DFT results

tetragonal Ga2Mn2YC [P4/mmm] by r2SCAN+rVV10 (remark: doubtful: it includes the strain energy of another functional's geometry) -> formation enthalpy -0.46 eV atom⁻¹
Ta<sub>3</sub>MoAl<sub>2</sub>C<sub>2</sub> [P3m1] by PET-OMAD-S (machine-learned potential) -> formation enthalpy -0.49 eV atom⁻¹
YbMg<sub>2</sub>Sb<sub>2</sub> [P-3m1] by rVV10 -> formation enthalpy -0.69 eV atom⁻¹
HfTaAu [P4/nmm] by DFT-r2SCAN -> formation enthalpy -0.36 eV atom⁻¹
ScIrCo<sub>4</sub> [F-43m] by DFT (LDA) (remark: doubtful: it includes the strain energy of another functional's geometry) -> formation enthalpy -0.19 eV atom⁻¹
Zr4Ru [I4/m] by r2SCAN+SOC (remark: doubtful: it includes the strain energy of another functional's geometry) -> formation enthalpy -0.28 eV atom⁻¹
ScPdSn [F-43m] by DFT-PBEsol -> formation enthalpy -0.85 eV atom⁻¹
Hf<sub>2</sub>Zr<sub>2</sub>SeS<sub>4</sub>Te<sub>3</sub> [Pm] by r2SCAN+D3(BJ) -> formation enthalpy -1.51 eV atom⁻¹
Sc3InO [Pm-3m] by DFT (LDA) -> formation enthalpy -1.76 eV atom⁻¹
Cs<sub>2</sub>TiCl<sub>6</sub> [Fm-3m] by DFT-PBEsol -> formation enthalpy -1.94 eV atom⁻¹; vs measured: formation enthalpy -1797 kJ/mol
Sc<sub>3</sub>AlB<sub>8</sub> [P6/mmm] by RPA@r2SCAN -> formation enthalpy -0.69 eV atom⁻¹
YIn3GaN5 [R3m] by DFT-r2SCAN -> formation enthalpy -0.44 eV atom⁻¹